1. amorphous InGaZnO4, O atom (neighbours Ga at 1.86 Å (which has 4 O), Zn at 1.97 Å (3 O), In at 2.06 Å (5 O); 2.23 Å from the defect) at an O vacancy (charge 0; the missing O was bonded to 2 Ga and 1 Zn; nearest metals In at 2.1 Å, Zn at 2.1 Å, Ga at 2.2 Å, Ga at 2.9 Å and In at 3.2 Å), 1 eV broadening, energy scale calibrated to ZnO's measured peak: LAK with a full core hole on r2SCAN geometries (remark: such values missed their lab check; a learned potential made the glass) oxygen K-edge XAS onset (0.25 Mb cross-section threshold) 531.29 eV, centroid energy of the O K-edge absorption spectrum between 528 and 548 eV 538.07 eV, 1st peak energy in O K-XANES (of 3 peaks) 533.5 eV, E_peak (O K-edge XAS, 2nd of 3 peaks) 536.7 eV, energy of the 3rd of 3 peaks in the O K-edge XAS spectrum 546.3 eV
2. amorphous In-Ga mixed oxide with a molar In-to-Ga ratio of 3:1, O atom (neighbours Ga at 1.90 Å (which has 4 O), In at 2.24 Å (5 O), In at 2.24 Å (6 O), In at 2.30 Å (6 O)), no defects, quench #2, broadening = 1 eV, energy calibrated to expt. ZnO peak: LAK with a full core hole on r2SCAN geometries (remark: such values missed their lab check; a learned potential made the glass) oxygen K-edge XAS onset (0.25 Mb cross-section threshold) 532.19 eV, centroid energy of the O K-edge absorption spectrum between 528 and 548 eV 538.14 eV, 1st peak energy in O K-XANES (of 2 peaks) 534.2 eV, E_peak (O K-edge XAS, 2nd of 2 peaks) 539.0 eV
3. amorphous In-Zn oxide (In:Zn = 1:1), O atom (of those within 4 Å) whose 1s level changes most at an O vacancy (charge 0): r2SCAN with half a core hole (remark: such values missed their lab check; a learned potential made the glass; some sites may ionize in a larger cell; some sites aren't minima in HSE06; some sites include a lasting rearrangement of the glass) mean O K-edge absorption onset over 15 sites (cross-section threshold 0.25 Mb, 1 eV broadening, calibrated to the measured ZnO peak) 531.14 eV, O K-edge XANES onset energy (minimum across 15 sites, 0.25 Mb cross-section criterion, 1 eV broadening, energy scale aligned with the measured ZnO peak) 530.41 eV, photon energy at which the O K-edge absorption cross-section rises to 0.25 Mb (highest of 15 sites, 1 eV broadening, calibrated on the experimental ZnO peak) 532.02 eV, site-to-site variation in the oxygen K-edge onset (1σ, 15 sites) 0.42 eV, O K-edge XANES onset at 0.25 Mb (mean of the 5 sites with 2 In and 2 Zn nearest neighbours, broadened by 1 eV, energy scale aligned to the measured ZnO peak) 531.06 eV, O K-edge XANES onset at 0.25 Mb (mean of the 5 sites with 1 In and 3 Zn nearest neighbours, broadened by 1 eV, energy scale aligned to the measured ZnO peak) 531.51 eV